When wz-GaN:Zn,Ge with 12.5% Zn and 12.5% Ge as percentages of all cation sites (zero stress, single Ga36Zn6Ge6N48 SQS, homogeneous polarization switching via the nonpolar h-BN-like phase) is calculated with r2SCAN+rVV10, the mean travel of the anions relative to the cations is 1.279 Å and the effective charge of an anion over its travel is -2.98 e.